## tetragonal Au2CaGe2 (I4/mmm, no. 139), Ge-site Al, substituted fraction x = 1/10
hybrid DFT (HSE06) results
density of states N(E) averaged over approximately EF ± 0.4 eV: 0.285 states/eV per atom

## FeBi2 (I4/mcm), (101) surface, 6.5 Å film
PET-OMat-S (machine-learned potential) results
specific surface energy: 0.39 J/m2

## orthorhombic CoFe5Pt4 (Pmmm, no. 47), (110) surface, d_slab = 4.3 Å
optB88-vdW results
vacuum work function: 4.78 eV

## monoclinic Ga8S3SeTe4 (Pm, no. 6), neutral H interstitial, relative to the pure elements, supercell of 32 atoms
DFT (LDA) results
remark: doubtful: it includes the strain energy of another functional's geometry
ΔEf: 1.00 eV

## Co3Si, film with its surfaces parallel to the (100) planes, ca. 8 Å thick
DFT (r2SCAN) results
remark: doubtful
vacuum work function: 4.85 eV

## cubic SbSe8V4 (F-43m, no. 216), (001) surface, d_slab = 5.1 Å
DFT-PBEsol results
specific surface energy: 0.30 J/m2

## tetragonal HfSe4 (P4/mcc, no. 124)
r2SCAN-L results
V/N: 24.9 Å^3/atom

## monoclinic BaIrO4 (C2/c, no. 15)
DFT (r2SCAN) results
average distance from Ba to its 6 nearest neighbors: 2.699 Å

## monoclinic CMg2Y6 (C2/m, no. 12)
DFT-PBEsol results
closest atom–atom distance: 2.412 Å

## tetragonal FeRhTa4 (P4/mcc, no. 124)
SevenNet-0 (machine-learned potential) results
B0: 231 GPa

## VCo (Pm-3m)
HSEsol results
density of states N(E) averaged over approximately EF ± 0.4 eV: 0.285 states/eV per atom
spin polarization P close to the Fermi level: 61.80 %
largest single-site spin moment (m_max): 1.809 μ_B

## hexagonal GeLaRh (P6_3/mmc, no. 194), (11-20) surface, d_slab = 4.2 Å
r2SCAN+SOC results
remark: doubtful: it includes the strain energy of another functional's geometry
specific surface energy: 1.20 J/m2

## monoclinic CuNaPRb (P2_1/m, no. 11)
DFT (r2SCAN) results
B0: 19 GPa

## trigonal Ge3N4 (P31c, no. 159), Ge-site Be (site 2 of 2), substituted fraction x = 1/12
MACE-MPA-0 (machine-learned potential) results
substitutional energy: 0.41 eV

## orthorhombic AlRh3Zn2 (Cmmm, no. 65), (010) surface, d_slab = 6.3 Å
DFT-PBEsol results
specific surface energy: 2.23 J/m2

## monoclinic Ba4GeI2Te (P2/m, no. 10)
SevenNet-l3i5 (machine-learned potential) results
B0: 20 GPa

## orthorhombic CaCdPd (Pnma, no. 62), (010) surface, d_slab = 8.6 Å
DFT (r2SCAN) results
remark: doubtful
density of states N(E) averaged over approximately EF ± 0.2 eV: 0.442 states/eV per atom

## orthorhombic Mg2S2SeZn (Cmc2_1, no. 36), (110) surface, d_slab = 12.0 Å
SCAN+rVV10 results
electron affinity (EA): 3.25 eV

## CsCaI3 (R-3c), neutral I interstitial, 30-atom cell, from the pure elements
hybrid DFT (HSE06) results
remark: doubtful: the cell, or its vacuum, may be too small for this result
ΔEf: 1.08 eV

## Cu2CdIn2Se5 (Cm)
SevenNet-l3i5 (machine-learned potential) results
frequency of the lowest Γ-point optical mode (negative values denote imaginary frequencies): 36.38 cm-1

## rhombohedral GaPdSrZn (R3m, no. 160), neutral Sr vacancy, relative to the pure elements, supercell of 32 atoms
DFT (r2SCAN) results
ΔEf: 2.68 eV

## orthorhombic BrI2La (Cmcm, no. 63), two-dimensional crystal, thickness of 2 layers
r2SCAN+D3(BJ) results
cleavage energy: 0.22 J/m2

## cubic CuS8Sc5 (F-43m, no. 216), neutral He interstitial, 28 atoms per supercell
DFT (r2SCAN) results
calculated width of the largest electronic gap close to EF: 1.195 eV
calculated energy gap between occupied and unoccupied states: 1.195 eV

## orthorhombic MgNZr3 (Pmmm, no. 47), neutral Zr-on-Mg antisite, 30 atoms per supercell
DFT-PBEsol results
density of states N(E) averaged over approximately EF ± 0.4 eV: 0.720 states/eV per atom

## K2NiF4-type AgCs2F4 (I4/mmm, no. 139), (100) surface, d_slab = 11.1 Å
r2SCAN+SOC results
remark: doubtful: it includes the strain energy of another functional's geometry
specific surface energy: 0.28 J/m2

## monoclinic HfN6Sc5 (C2/m, no. 12), Sc-site Mo (site 1 of 3), substituted fraction x = 1/15
DFT (r2SCAN) results
remark: doubtful
substitutional energy: 3.66 eV

## L12 Ni3Pt (Pm-3m, no. 221), Ni-site Ta, substituted fraction x = 1/24
DFT-PBEsol results
substitutional energy: -1.70 eV

## orthorhombic LaRhSi2 (Cmcm, no. 63), (001) surface, d_slab = 6.3 Å
DFT (r2SCAN) results
remark: doubtful: it includes the strain energy of another functional's geometry
specific surface energy: 1.28 J/m2

## rhombohedral In2MnMoO6 (R3, no. 146)
DFT (r2SCAN) results
crystallographic density Dx: 6.541 g/cm3
mean nearest-neighbour distance: 2.071 Å
length of lattice vector a: 5.420 Å
lattice constant c: 14.27 Å
average distance from In to its 6 nearest neighbors: 2.203 Å

## orthorhombic As6Ga7InP2 (Cmm2, no. 35)
DFT (r2SCAN) results
length of lattice vector a: 8.010 Å
b: 8.012 Å
lattice constant c: 11.35 Å

## GeSi2 (Pmna), neutral Si vacancy (next to 1 Ge and 3 Si), 24-atom cell, Si-rich
MACE-MPA-0 (machine-learned potential) results
ΔEf: 1.89 eV

## cubic HfMn4Ru4Ti4Zr3 (P-43m, no. 215)
MACE-MPA-0 (machine-learned potential) results
Hill-averaged shear modulus GH: 73.58 GPa
VRH Young's modulus: 192.4 GPa
highest zone-center phonon frequency of the computed cell: 267.1 cm-1
alloy formation enthalpy from the F-43m parent compounds ZrTiMnRu and HfTiMnRu: 0.019 meV per atom
Poisson's ratio (Voigt–Reuss–Hill average): 0.308
speed of sound (longitudinal, polycrystalline): 5.605 km/s